BeO (beryllium oxide) (P42/mnm, no. 136), platinum incorporated on the beryllium sublattice, with 12.5% platinum; EV93; calculated widest gap near the Fermi level 1.775 eV; calculated gap between filled and empty levels 0.454 eV [experimental value: undoped BeO (P63mc): band gap = 10.6 eV]
Sc4GeS3, (100)-oriented slab, thickness ≈ 8 Å, Y substituted for the outermost Sc; HSE06 hybrid DFT; calculated band gap 0.00 eV
AuAl7 (Fm-3m, no. 225), zinc incorporated on the aluminum sublattice (next to 12 Al), 1-in-56 replacement; optB88-vdW (remark: doubtful: it includes the strain energy of another functional's geometry); substitution energy 0.20 eV
Mg2AgF5 (Cmcm), neutral F vacancy (site 1 of 3), 48-atom cell, from the pure elements; r2SCAN+D4 (remark: doubtful: it includes the strain energy of another functional's geometry); defect formation energy 5.78 eV
In2Ga2B4As5P3 (P1, no. 1); MACE-MPA-0+D3(BJ) (machine-learned potential); bulk modulus 83 GPa
Cu2ZnO4 (R3m), neutral O vacancy (site 2 of 4), 28-atom cell; r2SCAN+rVV10; density of states within about 0.4 eV of the Fermi level 0.567 states/eV per atom
Nb5Mo4 (P-3m1, no. 164), (0001)-oriented surface, d_slab = 8.3 Å; HSE06 hybrid DFT; calculated band gap 0.00 eV
L10 VRh, cadmium incorporated on the rhodium sublattice, 1-in-16 replacement; SG4; density of states within about 0.4 eV of the Fermi level 1.018 states/eV per atom
NaAlP2Se6 (C2, no. 5), two-dimensional crystal, number of layers: 3; r2SCAN+rVV10; ionization potential 6.32 eV
Mg2Cu3Si (P63/mmc, no. 194); r2SCAN meta-GGA; density of states within about 0.4 eV of the Fermi level 0.218 states/eV per atom
ScHfIrPd (F-43m, no. 216), neutral hafnium-on-palladium antisite defect, 32-atom supercell; HSE06 hybrid DFT; density of states within about 0.4 eV of the Fermi level 0.619 states/eV per atom
YScPd2 (Fm-3m), neutral Pd-on-Y antisite, 32-atom cell, from the pure elements; r2SCAN meta-GGA (remark: doubtful); defect formation energy 0.78 eV